Calculated properties

Within r2SCAN meta-GGA, orthorhombic NbCa5N4F2 [Amm2, #38] is found to have a pressure derivative of the band gap of 18.0 meV/GPa, a calculated dE_g/d ln V of -1.28 eV, a calculated volume deformation potential of the minimum direct band gap of 2.07 eV, a relative change in magnetic moment per unit volumetric strain, (dM/M)/(dV/V) of 0.00 and an inverse volume compressibility of 70.9 GPa.

Within r2SCAN+rVV10, orthorhombic HgS [Pmmn, #59] is found to have a pressure derivative of the band gap of -61.3 meV/GPa, a calculated dE_g/d ln V of 1.39 eV, a calculated volume deformation potential of the minimum direct band gap of 1.39 eV and an inverse volume compressibility of 22.6 GPa. Measurements on HgS (cinnabar) find a bulk modulus of 19.4 GPa (isothermal, powder XRD).

orthorhombic PdCs2Sb2 [Cmcm, #63] was studied in r2SCAN+rVV10, where its pressure derivative of the band gap equals -82.4 meV/GPa, its calculated dE_g/d ln V equals 1.51 eV, its calculated volume deformation potential of the minimum direct band gap equals 1.80 eV and its inverse volume compressibility equals 18.4 GPa.

Within r2SCAN+rVV10, C4H16Cl2CuN4O8 [P-1] is found to have a pressure derivative of the band gap of 1.8 meV/GPa, a calculated dE_g/d ln V of -0.03 eV, a calculated volume deformation potential of the minimum direct band gap of 1.15 eV and an inverse volume compressibility of 16.8 GPa.

monoclinic C8H9NS [P21/c, #14] was studied in r2SCAN+rVV10, where its pressure derivative of the band gap equals -7.5 meV/GPa, its calculated dE_g/d ln V equals 0.09 eV, its calculated volume deformation potential of the minimum direct band gap equals 0.04 eV and its inverse volume compressibility equals 11.8 GPa.

Within r2SCAN meta-GGA, tetragonal AlInMnS4 [I-4, #82] is found to have a pressure derivative of the band gap of 3.2 meV/GPa, a calculated dE_g/d ln V of -0.12 eV, a calculated volume deformation potential of the minimum direct band gap of -0.12 eV, a relative change in magnetic moment per unit volumetric strain, (dM/M)/(dV/V) of 0.03 and an inverse volume compressibility of 39.2 GPa.

Within r2SCAN+U+rVV10, CoMn2O6 [C2/m] is found to have a pressure derivative of the band gap of -46.3 meV/GPa, a calculated dE_g/d ln V of 2.14 eV, a calculated volume deformation potential of the minimum direct band gap of 1.23 eV, a relative change in magnetic moment per unit volumetric strain, (dM/M)/(dV/V) of 0.16 and an inverse volume compressibility of 46.2 GPa.

BaPtO3 [P63cm] was studied in r2SCAN meta-GGA, where its pressure derivative of the band gap equals 6.1 meV/GPa, its calculated dE_g/d ln V equals -0.46 eV, its calculated volume deformation potential of the minimum direct band gap equals -1.21 eV and its inverse volume compressibility equals 75.0 GPa.

orthorhombic TaMnO5 [Pnma, #62] was studied in r2SCAN+U, where its pressure derivative of the band gap equals 15.0 meV/GPa, its calculated dE_g/d ln V equals -1.70 eV, its calculated volume deformation potential of the minimum direct band gap equals -1.39 eV, its relative change in magnetic moment per unit volumetric strain, (dM/M)/(dV/V) equals -0.05 and its inverse volume compressibility equals 113 GPa.

monoclinic BaSeS2 [C2/c, #15] was studied in r2SCAN+rVV10, where its pressure derivative of the band gap equals 6.4 meV/GPa, its calculated dE_g/d ln V equals -0.09 eV, its calculated volume deformation potential of the minimum direct band gap equals -0.40 eV and its inverse volume compressibility equals 14.0 GPa.

triclinic BiMnO5As [P-1, #2] was studied in r2SCAN+U, where its pressure derivative of the band gap equals -13.6 meV/GPa, its calculated dE_g/d ln V equals 0.78 eV, its calculated volume deformation potential of the minimum direct band gap equals 0.87 eV, its relative change in magnetic moment per unit volumetric strain, (dM/M)/(dV/V) equals 0.02 and its inverse volume compressibility equals 57.4 GPa.

Within r2SCAN+rVV10, ZrTiS4 [C2/m] is found to have a pressure derivative of the band gap of -142 meV/GPa, a calculated dE_g/d ln V of 4.42 eV and an inverse volume compressibility of 31.1 GPa.

trigonal ZnMg2As2 [P3m1, #156] was studied in r2SCAN meta-GGA, where its pressure derivative of the band gap equals 9.3 meV/GPa, its calculated dE_g/d ln V equals -0.58 eV, its calculated volume deformation potential of the minimum direct band gap equals -3.44 eV and its inverse volume compressibility equals 62.8 GPa.

LaH3 [Fm-3m] was studied in r2SCAN meta-GGA, where its pressure derivative of the band gap equals -21.3 meV/GPa, its calculated dE_g/d ln V equals 1.73 eV, its calculated volume deformation potential of the minimum direct band gap equals 1.36 eV and its inverse volume compressibility equals 81.2 GPa. In experiments on LaH3 (Fm-3m), the bulk modulus is 90 GPa.

La2OSe2 [Pnma] was studied in r2SCAN+rVV10, where its pressure derivative of the band gap equals -39.9 meV/GPa, its calculated dE_g/d ln V equals 2.31 eV, its calculated volume deformation potential of the minimum direct band gap equals 2.31 eV and its inverse volume compressibility equals 57.8 GPa.

rhombohedral MoTiBa3O8 [R3m, #160] was studied in r2SCAN meta-GGA, where its pressure derivative of the band gap equals 6.1 meV/GPa, its calculated dE_g/d ln V equals -0.42 eV, its calculated volume deformation potential of the minimum direct band gap equals -0.56 eV and its inverse volume compressibility equals 69.6 GPa.

monoclinic V10BaO17 [C2/c, #15] was studied in r2SCAN+U, where its pressure derivative of the band gap equals -13.1 meV/GPa, its calculated dE_g/d ln V equals 2.30 eV, its calculated volume deformation potential of the minimum direct band gap equals 2.27 eV, its relative change in magnetic moment per unit volumetric strain, (dM/M)/(dV/V) equals 0.24 and its inverse volume compressibility equals 175 GPa.

Within r2SCAN meta-GGA, Tl3(CO3)F [P63/m] is found to have a pressure derivative of the band gap of 5.6 meV/GPa, a calculated dE_g/d ln V of -0.14 eV, a calculated volume deformation potential of the minimum direct band gap of -2.01 eV and an inverse volume compressibility of 24.9 GPa.

Dion–Jacobson Ta2NdRbO7 [P4/mmm, #123] was studied in r2SCAN meta-GGA (remark: 4f levels left out), where its pressure derivative of the band gap equals 8.6 meV/GPa, its calculated dE_g/d ln V equals -0.70 eV and its inverse volume compressibility equals 81.7 GPa.

tetragonal AcFrF4 [P4/mmm, #123] was studied in r2SCAN meta-GGA, where its pressure derivative of the band gap equals 53.8 meV/GPa, its calculated dE_g/d ln V equals -2.70 eV, its calculated volume deformation potential of the minimum direct band gap equals -3.80 eV and its inverse volume compressibility equals 50.1 GPa.

monoclinic La2N2Te [C2/c, #15] was studied in r2SCAN meta-GGA, where its pressure derivative of the band gap equals -1.9 meV/GPa, its calculated dE_g/d ln V equals 0.13 eV, its calculated volume deformation potential of the minimum direct band gap equals 0.30 eV and its inverse volume compressibility equals 70.3 GPa.

Within r2SCAN meta-GGA, PbFCl-type NdSeF (remark: 4f levels left out) is found to have a pressure derivative of the band gap of -25.9 meV/GPa, a calculated dE_g/d ln V of 2.46 eV, a calculated volume deformation potential of the minimum direct band gap of 2.46 eV and an inverse volume compressibility of 94.9 GPa.

monoclinic (H3O)2SiF6·2H2O [P21/c, #14] was studied in r2SCAN+rVV10, where its pressure derivative of the band gap equals 69.0 meV/GPa, its calculated dE_g/d ln V equals -1.17 eV, its calculated volume deformation potential of the minimum direct band gap equals -1.14 eV and its inverse volume compressibility equals 16.9 GPa.

Within r2SCAN+rVV10, orthorhombic C16H18O2 [Fdd2, #43] is found to have a pressure derivative of the band gap of -137 meV/GPa, a calculated dE_g/d ln V of 1.48 eV, a calculated volume deformation potential of the minimum direct band gap of 1.31 eV and an inverse volume compressibility of 10.8 GPa.

Within r2SCAN meta-GGA, monoclinic ZnCu2SiTe3S [Cm, #8] is found to have a pressure derivative of the band gap of 26.1 meV/GPa, a calculated dE_g/d ln V of -1.63 eV, a calculated volume deformation potential of the minimum direct band gap of -2.92 eV and an inverse volume compressibility of 62.2 GPa.

Within r2SCAN meta-GGA, KNa2P3O6N3H3·2H2O [P-1] is found to have a pressure derivative of the band gap of 135 meV/GPa, a calculated dE_g/d ln V of -4.29 eV, a calculated volume deformation potential of the minimum direct band gap of -4.33 eV and an inverse volume compressibility of 31.8 GPa.

Within r2SCAN+U, monoclinic TaCo2LaBa2O8 [P2/m, #10] is found to have a pressure derivative of the band gap of -23.7 meV/GPa, a calculated dE_g/d ln V of 3.34 eV, a calculated volume deformation potential of the minimum direct band gap of 3.06 eV, a relative change in magnetic moment per unit volumetric strain, (dM/M)/(dV/V) of 0.18 and an inverse volume compressibility of 141 GPa.

C10H10ClNO3 [P21] was studied in r2SCAN+rVV10, where its pressure derivative of the band gap equals -88.8 meV/GPa, its calculated dE_g/d ln V equals 1.21 eV, its calculated volume deformation potential of the minimum direct band gap equals 1.16 eV and its inverse volume compressibility equals 13.6 GPa.

Within r2SCAN+rVV10, K2PtBr4 [P4/mmm] is found to have a pressure derivative of the band gap of -93.1 meV/GPa, a calculated dE_g/d ln V of 1.41 eV, a calculated volume deformation potential of the minimum direct band gap of 1.29 eV and an inverse volume compressibility of 15.1 GPa.

Within r2SCAN meta-GGA, Bi2MgTiO6 [R3] is found to have a pressure derivative of the band gap of -25.1 meV/GPa, a calculated dE_g/d ln V of 2.38 eV, a calculated volume deformation potential of the minimum direct band gap of 3.64 eV and an inverse volume compressibility of 94.5 GPa.

tetragonal InCuSe2 [I-42m, #121] was studied in r2SCAN+rVV10, where its pressure derivative of the band gap equals 34.7 meV/GPa, its calculated dE_g/d ln V equals -0.93 eV, its calculated volume deformation potential of the minimum direct band gap equals -3.16 eV and its inverse volume compressibility equals 26.7 GPa. When InCuSe2 (I-42d) is measured, the pressure slope of the gap is 28 meV/GPa and the bulk modulus is 75 GPa.

tetragonal Er2Ba3O5Cl2 [I4/mmm, #139] was studied in r2SCAN meta-GGA (remark: 4f levels left out), where its pressure derivative of the band gap equals -19.5 meV/GPa, its calculated dE_g/d ln V equals 1.38 eV, its calculated volume deformation potential of the minimum direct band gap equals 1.34 eV and its inverse volume compressibility equals 70.6 GPa.